Task: estimate the r2SCAN with HSE06 band edges result for an oxygen vacancy in KBePO4 (Pna21, No. 33) (4a site, fractional coordinates 0.01, 0.59, 0.01, growth limit where the defect forms most readily) (remark: further charges may be stable; From another starting structure this defect rearranged the whole cell, so a lower form exists, its energies are upper limits, and its levels may be wrong).
Answer: formation energy (charge +2, Fermi level at VBM) -3.31 eV, formation energy (charge +1, Fermi level at VBM) -1.57 eV and formation energy (charge 0, Fermi level at VBM) 1.26 eV

Q: What does r2SCAN with HSE06 band edges give for a copper substitutional on beryllium in B3 BeS (remark: further charges may be stable)?
A: The emission FWHM at 300 K for electron capture in charge state 0 is 0.33 eV.